DFT results

LAK run on HfMoCN (space group #174), at a pressure of 8 GPa finished: density of states within about 0.4 eV of the Fermi energy = 0.274 states/eV per atom
rev-vdW-DF2 run on CuGe2Zn3O6 (space group P4mm), on the lattice of CuGe2Sn3O6 (remark: doubtful) finished: density of states within about 0.4 eV of the Fermi energy = 0.150 states/eV per atom, spin polarization near the Fermi level = -2.51 %
DFT-LDA run on TiV3O8 (space group #8), -3.6% biaxial strain parallel to (001) finished: density of states within about 0.4 eV of the Fermi energy = 0.429 states/eV per atom, spin polarization near the Fermi level = 72.90 %, largest local magnetic moment (spin contribution) = 1.100 μ_B
r2SCAN meta-GGA run on RbRe2O6 (space group Fd-3m) finished: density of states within about 0.4 eV of the Fermi energy = 0.324 states/eV per atom, spin polarization near the Fermi level = 57.33 %, largest local magnetic moment (spin contribution) = 1.189 μ_B
GGA-PBEsol run on GeMoO5 (space group #31), [010] axis strained uniaxially by +3% finished: density of states within about 0.4 eV of the Fermi energy = 0.181 states/eV per atom, longitudinal stress in uniaxial tension (+) or compression (−) = 10.28 GPa
r2SCAN meta-GGA run on NiCo2Se4 (space group #227) finished: density of states within about 0.4 eV of the Fermi energy = 0.474 states/eV per atom
vdW-DF2 run on filled skutterudite LaFe4P12, +0.5% biaxial strain parallel to (001) (remark: doubtful) finished: density of states within about 0.4 eV of the Fermi energy = 0.297 states/eV per atom
MS2 run on nickel cobalt sulphide (space group #227) finished: density of states within about 0.4 eV of the Fermi energy = 0.543 states/eV per atom
LAK run on TaTi5C4Si2 (space group #164) finished: density of states within about 0.4 eV of the Fermi energy = 0.284 states/eV per atom
DFT-LDA run on GeSn2Cu3O6 (space group Pmm2), at 6 GPa finished: density of states within about 0.4 eV of the Fermi energy = 0.414 states/eV per atom, spin polarization near the Fermi level = -44.33 %, largest local magnetic moment (spin contribution) = 0.444 μ_B
DFT-LDA run on CuRuPCl (space group Pmm2) finished: density of states within about 0.4 eV of the Fermi energy = 0.683 states/eV per atom
r2SCAN+D3(BJ) run on WMoP2I2 (space group Pmc21), +1% uniaxial strain along [001] finished: density of states within about 0.4 eV of the Fermi energy = 0.548 states/eV per atom, strain energy = 0.752 meV/atom, longitudinal stress in uniaxial tension (+) or compression (−) = 1.329 GPa
rSCAN run on Nb4Pd3P8 (space group #115) finished: density of states within about 0.4 eV of the Fermi energy = 0.387 states/eV per atom
LAK run on Pt2GeSi (space group Pmc21), +0.75% uniaxial strain along [010] finished: density of states within about 0.4 eV of the Fermi energy = 0.226 states/eV per atom
GGA-PBEsol run on HfNbN2 (space group #12), R-3m atomic arrangement finished: density of states within about 0.4 eV of the Fermi energy = 0.342 states/eV per atom, configurational energy (Cm ordering taken as zero) = -2.337 meV/atom
PBE+D3(BJ) run on WS3 (space group P6/mmm) finished: density of states within about 0.4 eV of the Fermi energy = 0.533 states/eV per atom, total-energy difference E − E_P4/nmm = 15.46 meV/atom
GGA-PBEsol run on AlBN2 (space group #156), at a pressure of 3 GPa (remark: doubtful) finished: density of states within about 0.4 eV of the Fermi energy = 0.252 states/eV per atom
GGA-PBEsol run on Ta3Si (space group #86), [001] axis strained uniaxially by +0.8% finished: density of states within about 0.4 eV of the Fermi energy = 0.584 states/eV per atom, strain energy = 0.740 meV/atom, longitudinal stress in uniaxial tension (+) or compression (−) = 1.881 GPa
LDA (VWN) run on ZrNbN2 (space group #166) finished: density of states within about 0.4 eV of the Fermi energy = 0.396 states/eV per atom
r2SCAN+rVV10 run on FeMo2 (space group #164), P-3m1-type order, 42% pairs of dissimilar atoms finished: density of states within about 0.4 eV of the Fermi energy = 0.683 states/eV per atom, spin polarization near the Fermi level = 15.37 %, largest local magnetic moment (spin contribution) = 2.628 μ_B
SCAN run on HfSn3S8 (space group #65), at a pressure of 1.5 GPa finished: density of states within about 0.4 eV of the Fermi energy = 0.344 states/eV per atom
GGA-PBEsol run on Ce2Ru3Pt3B4 (space group #191), [0001] axis strained uniaxially by -0.75% (remark: doubtful) finished: density of states within about 0.4 eV of the Fermi energy = 0.941 states/eV per atom, spin polarization near the Fermi level = 23.46 %, largest local magnetic moment (spin contribution) = 0.379 μ_B
GGA-PBE run on Hf5CuSn3 (space group #193), +2% biaxial strain parallel to (0001) finished: density of states within about 0.4 eV of the Fermi energy = 0.708 states/eV per atom
GGA-PBEsol run on FeAl6 (space group #63) finished: density of states within about 0.4 eV of the Fermi energy = 0.334 states/eV per atom